First-principles data

| Compound | System | Method | Remark | Energy change on adsorption of the intact reactant (negative if bound) [eV] | E(product) − E(separated reactants) [eV] |
|---|---|---|---|---|---|
| amorphous SiO2 with 1.4 free OH per nm² | etch step (*O)3SiF + H2O(g) → (*O)2SiF(OH) + *OH (H2O breaking the Si-O back bond), at the Si that starts bonded to F at 1.58, O at 1.63, O at 1.63 and O at 1.65 Å, whose 1.65 Å bond breaks, 1.45 nm² cell | HSE06-D3(BJ)//r²SCAN+rVV10 with a ωB97M-V cluster correction | not checked against measurements; one patch of a glass that a learned potential made; one site of one small amorphous model; the surface is metastable, as it has a lower form | -0.87 | -1.81 |